We ran r2SCAN+rVV10 on Si2Cl6 on the siloxane-terminated α-quartz SiO2(0001) surface (coverage 0.70 × 10¹⁴ cm⁻², molecular state) and found that its substrate deformation energy E_def,sub is 0.00 eV, its ΔE_def of the adsorbate is 0.07 eV, its interaction energy of the strained adsorbate and surface in the distortion/interaction analysis is -0.49 eV and its non-local dispersion part of the adsorption energy is -0.38 eV.
When the reaction Ru(Me-amd)2(CO)* → Ru(Me-amd)(CO)* + Me-amd* on Ru(10-15) (Me-amd: N,N'-dimethylacetamidinate) is calculated with harmonic transition-state theory on rev-vdW-DF2 (remark: this method missed its lab check on barriers; the barrier may be too low, as DFT didn't follow the whole path), the log10 k_f(200 °C) in s⁻¹ is 12.5, the log10 k_f(300 °C) in s⁻¹ is 12.5, the log10 k_f(400 °C) in s⁻¹ is 12.6 and the log10 of the reverse rate coefficient in s⁻¹ per surface site at 300 °C, for unit coverages of the reacting species is 5.6.
We ran HSE06 (relaxed in HSE06) on substitutional N on the O site in amorphous In-Zn-O (In:Zn = 1:3) (at the oxygen position bound to zinc at 1.97, 1.99 and 2.06 Å and to indium at 2.22 Å before defect formation) (remark: a learned potential made the glass; not checked against measurements, and a related check on crystals missed; one site in one model) and found that its donor ionization energy (+/0) is 0.65 eV, its acceptor level (0/-) below E_c is 0.87 eV, its transition level (+/-) above E_v is 1.42 eV, its donor level (+/0) above E_v is 1.53 eV and its acceptor ionization energy (0/-) is 1.32 eV.
We ran ωB97X-D3(BJ) on gaseous TaCl5(py)⁺ (doublet, cation of: pentachloro(pyridine)tantalum) and found that its highest chlorine atomic spin population (Hirshfeld) is 0.50 and its Hirshfeld spin population on the pyridine ligand is 0.00.
We ran ωB97M-V without VV10//ωB97X-D3(BJ) on gaseous GeH3Ph (name: phenylgermane) (remark: not checked against measurements) and found that its electronic contribution to the mean static polarizability is 15.2 Å³.
We ran HSE06-D3(BJ)//r2SCAN+rVV10 on the etch step (*N)2(*NH)SiBr + HF(g) → (*N)2SiBrF···*NH2 (HF adding across the Si-N back bond (to *NH)) on (0001)-oriented β-Si3N4 covered by NH2 and NH species at respective areal densities of 6.0 and 6.0 per nm² (in-plane cell area of 1.50 nm²) (remark: r2SCAN+rVV10 missed its lab check on barriers; a higher saddle may lie on the way; other bonds change too; the product isn't quite the equation's) and found that its activation energy of the reverse reaction is 1.74 eV.
We ran PBEsol ΔSCF on r2SCAN+rVV10 geometries on a C atom (bonded to O and Co, and to Ir of the surface) of intact adsorbed CoCp(CO)2 on Ir(111)-(2×2) with 0.25 ML of O in fcc sites (surface coverage 0.98 nm⁻²) (remark: not checked against measurements; partly dissociated, with a bond stretched by over 18%; at best metastable, as a reacted form is lower; a bond of the surface opens) and found that its C 1s core-level shift relative to C bonded to O and Co in gas-phase CoCp(CO)2, after adding the work function of the adsorbate-free surface is -1.33 eV.
We ran transition-state theory on optB88-vdW//r2SCAN+rVV10 on the reaction C2H3O2* + H2O → AcOH + OH* at a full inhibitor layer of acetic acid (bound by AcOH + OH* → C2H3O2* + H2O; 4.5 per nm²) on hydroxylated monoclinic ZrO2(-111), with 4.5 bridging OH per nm² (1.33 nm² cell, gas at 10 Pa) (remark: r2SCAN+rVV10 missed its lab check on layers' densities and losses; a higher saddle may lie on the way; the loss may only thin the layer; the saddle may be that of another motion) and found that its log10(r_net / s⁻¹) per site at 150 °C, competing reactions neglected is -7.4, its log10(r_net / s⁻¹) per site at 250 °C, competing reactions neglected is -3.9, its log10(r_net / s⁻¹) per site at 350 °C, competing reactions neglected is -2.2 and its log10(r_net / s⁻¹) per site at 450 °C, competing reactions neglected is -1.4.